Simulation summary

| formula | space group | theory | result |
|---|---|---|---|
| CaZnO2 (calcium zinc oxide) | Cmcm | r2SCAN+rVV10 | energy of formation -2.41 eV/atom |
| In2Al2NSb3 | P-4m2 | HSE | volume 26.4 Å³/atom |